thermal CoSi2 ALD with [Co(acac)3] as the precursor followed by Si2Cl6 and then H2 as co-reactants on the mixed Co–Si termination of CoSi2(110) (doses: 10 Pa for 2 s then 100 Pa for 10 s then 100 Pa for 10 s, with 5 s purges, acac: acetylacetonate) was studied in a mean-field microkinetic model on optB88-vdW//rev-vdW-DF2 (worse than guessing on published processes) (remark: this model missed its lab check; the model has no sink for the precursor's carbon, so any that stays limits growth; some by-products' volatility is assumed; saturation is unsure, as dense layers rebuild the surface; no growth of CoSi2, with solid SiO2 favoured; that may be false, as this functional puts deposition too far uphill), where its net Co growth per cycle (100 °C) equals 0.00 atoms/nm², its net Si growth per cycle (100 °C) equals 0.00 atoms/nm², its net Co growth per cycle (400 °C) equals 0.00 atoms/nm² and its net Si growth per cycle (400 °C) equals 0.00 atoms/nm².
Within a mean-field microkinetic model on rev-vdW-DF2 (worse than guessing on published processes), thermal ALD of Co on Co(0001) using Co(acac)2 and SiH(CH3)3 (doses: 10 Pa for 2 s then 100 Pa for 10 s, with 5 s purges, acac: acetylacetonate) (remark: this model missed its lab check; may miss an oxide, with no Hubbard U; the model has no sink for the precursor's carbon, so any that stays limits growth; saturation is unsure, as dense layers rebuild the surface; no growth of Co, with solid C favoured; that may be false, as this functional puts deposition too far uphill) is found to have a net Co growth per cycle (100 °C) of 0.00 atoms/nm², a net Co growth per cycle (200 °C) of 0.00 atoms/nm², a net Co growth per cycle (300 °C) of 0.00 atoms/nm² and a net Co growth per cycle (400 °C) of 0.00 atoms/nm².